Computed values

magnesium tin nitride (MgSnN2) (R-3m, No. 166) / DFT (r2SCAN) / relative energy of the chalcopyrite form -44 meV per atom
SnSi2O5 (C2, No. 5) / PET-MAD, harmonic, on a structure that the potential relaxed and DFT didn't / lowest optical phonon at Γ (negative if imaginary) by a learned potential 17 cm⁻¹ / highest phonon at Γ without the LO shift by a learned potential 1198 cm⁻¹ / lowest phonon among the waves that double the cell (negative if imaginary) by a learned potential 7 cm⁻¹ / most imaginary phonon (negative, or 0 if there is none) by a learned potential 0 cm⁻¹ / top of the phonon spectrum by a learned potential 1198 cm⁻¹ / mean phonon frequency by a learned potential 467 cm⁻¹
(100) B2S surface (I4_1/amd, No. 141) / DFT (r2SCAN) / surface energy 1.78 J/m2
Cd2Sc2O5 (P-3) / DFT (r2SCAN) / volume 12.4 Å³/atom
Nb3TeI6Br (P3m1), (01-12) surface / r2SCAN+rVV10 / surface energy 0.27 J/m2
Pt3U (Pm-3m, No. 221) / DFT (r2SCAN) / energy of formation -0.87 eV/atom
MnTi7HfB18 (P6mm, No. 183) / DFT (r2SCAN) (remark: the magnetic order is undecided) / largest atomic moment 2.85 μB / magnetisation 0.14 T / size of the spin polarisation at Fermi level 21 % / lead of parallel spins over the best other order 2 meV per magnetic atom
(001) orthorhombic nickel germanide surface, non-spin-polarized / DFT (r2SCAN) / surface energy 1.46 J/m2
Ru2SrS5 (P-1, No. 2) / DFT (r2SCAN) / density 5.20 g/cm³ / energy above competing phases 221 meV/atom / cohesive energy 4.57 eV/atom
Cu5Mn2Ba2Ge2As2 (I4/mmm, No. 139) / DFT (r2SCAN) / volume 20.7 Å³/atom
Y2Te2S (C2/c, No. 15) / r2SCAN+rVV10 / energy of formation -1.92 eV/atom
TiHf2N (Immm, No. 71) / DFT (r2SCAN) / volume 16.2 Å³/atom
Co2GeS4 (Pnma) / DFT (r2SCAN) / volume 16.5 Å³/atom
Ag2CuPO4 (P-1) / r2SCAN+rVV10 / volume 12.5 Å³/atom
Tl5Pd14CoBH4 (P4/m, No. 83) / DFT (r2SCAN) / shear modulus 41 GPa / Young's modulus 113 GPa
AgCrGe2 (Amm2, No. 38) / DFT (r2SCAN) / density 6.71 g/cm³ / energy above competing phases 115 meV/atom / cohesive energy 3.42 eV/atom / states at Fermi level 0.29 per eV per atom
Ir4AuTe10 (C2/m, No. 12), non-spin-polarized / r2SCAN+rVV10 / density 9.99 g/cm³ / cohesive energy 4.25 eV/atom / states at Fermi level 0.181 per eV per atom
TaFe2Rh (P4/mmm) / DFT (r2SCAN) / largest atomic moment 2.99 μB / magnetisation 0.00 T / size of the spin polarisation at Fermi level 0.00 % / lead of parallel spins over the best other order -4 meV per magnetic atom
MnGeSi2N5 (Cm, No. 8) / DFT (r2SCAN) (remark: the magnetic order is undecided) / largest atomic moment 2.97 μB / magnetisation 0.00 T
Au2Sr3O4 (P2_1/c, No. 14) / DFT (r2SCAN) / density 7.26 g/cm³ / energy above competing phases 37 meV/atom / cohesive energy 4.69 eV/atom
CuPd5Ir2Mn4 (P4/mmm, No. 123) / DFT (r2SCAN) / calculated band gap 0.00 eV
(0001) Sn2Sb surface (R-3m, No. 166) / r2SCAN+rVV10 / ionization energy 5.00 eV
Y5C3P (Cm, No. 8) / DFT (r2SCAN) / density 4.57 g/cm³ / energy above competing phases 134 meV/atom / cohesive energy 5.83 eV/atom / states at Fermi level 0.07 per eV per atom
Mn3SiB (P-6m2), (11-24) surface / DFT (r2SCAN) / surface energy 1.84 J/m2